Computed values

With PBEsol on HSE06 geometries, we obtain for Y on Al's site next to a vacancy of N in wurtzite AlN (space group P63mc) (charge -2, spin 1/2, about Cs symmetry, nucleus: N with 4 Al at 1.88 to 1.90 Å, 6.43 Å from the atom with the most spin, mean of 2 alike) a ¹⁴N isotropic hyperfine coupling constant of 2.31 MHz, a nitrogen-14 anisotropic hyperfine parameter (A∥ − a)/2 of 0.18 MHz, a CQ(¹⁴N) of -0.14 MHz and a ∫(ρ↑ − ρ↓) dV over the atom's Voronoi cell of 0.004 electrons.

Calculations on the H–Ca complex (H_i–Ca_Ga) in wurtzite GaN (charge +1, spin 1/2, about C1 symmetry, nucleus: N with 4 Ga at 1.92 to 1.96 Å, 2.92 Å from the atom with the most spin) with r2SCAN on HSE06 geometries (remark: in a test radical the isotropic part was over 25% off the all-electron value) yield a ¹⁴N isotropic hyperfine coupling constant of 4.34 MHz and a nitrogen-14 anisotropic hyperfine parameter (A∥ − a)/2 of 4.02 MHz.

With PBEsol on HSE06 geometries, we obtain for the Be–Al complex (Be_B–Al_B) in h-BN (at the measured lattice, charge +1, spin 1, about C1 symmetry, nucleus: N with 2 B at 1.42 Å and 1 Be at 1.55 Å, 2.54 Å from the atom with the most spin) a ¹⁴N isotropic hyperfine coupling constant of 4.50 MHz, a nitrogen-14 anisotropic hyperfine parameter (A∥ − a)/2 of 3.83 MHz, a CQ(¹⁴N) of -1.94 MHz and a ∫(ρ↑ − ρ↓) dV over the atom's Voronoi cell of 0.167 electrons.

Calculations on the vacancy–Hf complex (V_N–Hf_Si) in β-Si3N4 (charge -2, spin 1/2, on the N site with 3 Si at a mean 1.74 Å, about Cs symmetry, nucleus: N with 3 Si at 1.71 to 1.82 Å, 3.84 Å from the atom with the most spin, mean of 2 alike) with HSE yield a ¹⁴N isotropic hyperfine coupling constant of 9.71 MHz, a nitrogen-14 anisotropic hyperfine parameter (A∥ − a)/2 of 0.78 MHz, a CQ(¹⁴N) of -2.33 MHz, an electric field gradient asymmetry parameter of 0.16, a ∫(ρ↑ − ρ↓) dV over the atom's Voronoi cell of 0.023 electrons and a Ns↑ − Ns↓ in the atom's PAW sphere of 0.003 electrons.